Mo3Ho2Si4 [P2_1/c] by r²SCAN (remark: metallic, and in good metals electrons carry most of the heat) -> K/G 1.57, longitudinal speed of sound 6.19 km s⁻¹, transverse wave speed cT 3.63 km s⁻¹, average speed of sound 4.03 km s⁻¹, Debye temperature 470 K, amorphous limit of the lattice thermal conductivity 1.2 W/(m K)
La6AsP2Se3 [C2/m] by r2SCAN+rVV10 (remark: metallic, and in good metals electrons carry most of the heat) -> K/G 1.76, longitudinal speed of sound 4.73 km s⁻¹, transverse wave speed cT 2.69 km s⁻¹, average speed of sound 2.99 km s⁻¹, Debye temperature 292 K, amorphous limit of the lattice thermal conductivity 0.61 W/(m K)
Ag4Sb [I4/m] by r²SCAN (remark: metallic, and in good metals electrons carry most of the heat) -> K/G 4.80, longitudinal speed of sound 3.40 km s⁻¹, transverse wave speed cT 1.37 km s⁻¹, average speed of sound 1.55 km s⁻¹, Debye temperature 173 K, amorphous limit of the lattice thermal conductivity 0.48 W/(m K)
Al5Ag2Ba [Immm] by r²SCAN (remark: metallic, and in good metals electrons carry most of the heat) -> K/G 1.60, longitudinal speed of sound 5.16 km s⁻¹, transverse wave speed cT 3.01 km s⁻¹, average speed of sound 3.34 km s⁻¹, Debye temperature 363 K, amorphous limit of the lattice thermal conductivity 0.83 W/(m K)
CsKSnSeS2 [C2/m] by r2SCAN+rVV10 -> K/G 2.85, longitudinal speed of sound 2.64 km s⁻¹, transverse wave speed cT 1.29 km s⁻¹, average speed of sound 1.45 km s⁻¹, Debye temperature 134 K, amorphous limit of the lattice thermal conductivity 0.28 W/(m K)
Co2La2Si2C [C2/m] by r²SCAN (remark: metallic, and in good metals electrons carry most of the heat) -> K/G 1.73, longitudinal speed of sound 5.17 km s⁻¹, transverse wave speed cT 2.96 km s⁻¹, average speed of sound 3.29 km s⁻¹, Debye temperature 375 K, amorphous limit of the lattice thermal conductivity 0.91 W/(m K)
NaSCN·2H2O [C2/c] by r2SCAN+rVV10 -> K/G 2.67, longitudinal speed of sound 4.29 km s⁻¹, transverse wave speed cT 2.14 km s⁻¹, average speed of sound 2.40 km s⁻¹, Debye temperature 313 K, amorphous limit of the lattice thermal conductivity 0.91 W/(m K)
WLa2O6 [C2/c] by r²SCAN -> K/G 2.17, longitudinal speed of sound 4.97 km s⁻¹, transverse wave speed cT 2.65 km s⁻¹, average speed of sound 2.97 km s⁻¹, Debye temperature 360 K, amorphous limit of the lattice thermal conductivity 0.95 W/(m K)